GaBNSb [P3m1] by PET-OMAD-S (machine-learned potential) => formation energy 0.03 eV per atom
Au, thin film exposing the (111) face, t ≈ 7 Å, outermost Au atoms replaced with Ni by GGA-PBEsol => mean distance to the nearest neighbour 2.592 Å, height between the outermost atoms 3.971 Å, distance from a replaced site to the nearest atom of the rest of the film 2.592 Å
monoclinic ordered Sn$_{0.625}$Ge$_{0.125}$Si$_{0.25}$ [Cm] by GFN1-xTB (tight binding) => shear modulus (Hill average) 19.12 GPa, Young's modulus (Hill average) 51.79 GPa, highest zone-centre vibration of the computed cell 347.6 cm⁻¹, energy of mixing from Ge3Si and Sn3Si in the R3m structure -93.70 meV/atom, Poisson's ratio (Hill average) 0.354, Vickers hardness (empirical estimate) 2.887 GPa
monoclinic ordered In$_{0.4}$Ga$_{0.6}$P (010) surface [Cm], 6.0 Å thick film by GGA-PBE => ionization energy 5.32 eV
Ta3WMo2 [Amm2] by EAM (force field) => bulk modulus 235 GPa
CaAl2PbSi [P3m1], (11-20) surface, 4.3 Å film by GGA-PBE => calculated band gap 0.74 eV
trigonal ordered MoSe$_{1.5}$Te$_{0.5}$ [P3m1], antimony substitutional on molybdenum (next to 3 Se and 3 Te), 1-in-8 replacement by r²SCAN (remark: doubtful: it includes the strain energy of another functional's geometry) => substitution energy 4.33 eV
GaP by GGA-PBEsol => calculated widest gap near the Fermi level 1.502 eV, calculated gap between filled and empty levels 1.502 eV; vs expt.: band gap = 2.3 eV (zinc-blende, indirect)